Computed values

Q: What does DFT-PBEsol give for a free-standing 2D crystal of InSb$_{3}$Te$_{6}$ (remark: doubtful)?
A: The VBM depth below vacuum is 4.92 eV.

Task: estimate the DFT-PBEsol result for a free-standing 2D crystal of Zn$_{2}$PBr (remark: doubtful).
Answer: VBM depth below vacuum 4.29 eV

Task: estimate the DFT-r2SCAN result for a free-standing 2D crystal of SnI$_{2}$.
Answer: VBM depth below vacuum 6.13 eV

Q: What does rev-vdW-DF2 give for a free-standing 2D crystal of GeSb$_{2}$S$_{4}$ (remark: doubtful)?
A: The VBM depth below vacuum is 6.39 eV.

Task: estimate the rev-vdW-DF2 result for a free-standing 2D crystal of ordered W$_{0.5}$Mo$_{0.5}$S$_{2}$ (biaxial strain ε$_{∥}$ = +3%).
Answer: VBM depth below vacuum 5.85 eV

Q: What does rSCAN give for a free-standing 2D crystal of WSe$_{2}$ (biaxial strain ε$_{∥}$ = +2%)?
A: The VBM depth below vacuum is 5.48 eV.

Q: What does LAK give for a free-standing 2D crystal of SnGePCl (biaxial strain ε$_{∥}$ = +0.75%)?
A: The VBM depth below vacuum is 5.74 eV.

Task: estimate the DFT-PBE result for a free-standing 2D crystal of Ge$_{4}$NH$_{4}$I (remark: doubtful).
Answer: VBM depth below vacuum 4.46 eV

Task: estimate the HSE06@PBE result for a free-standing 2D crystal of Sb$_{2}$Se$_{2}$Te (remark: doubtful).
Answer: VBM depth below vacuum 5.25 eV

Task: estimate the DFT (LDA) result for a free-standing 2D crystal of PbZrBr$_{6}$.
Answer: VBM depth below vacuum 6.97 eV

Task: estimate the HSE06@PBE result for a sheet of HfZrS4.
Answer: VBM depth below vacuum 6.88 eV

Task: estimate the DFT-PBEsol result for a sheet of HfZrP2Br2 (remark: doubtful).
Answer: VBM depth below vacuum 6.63 eV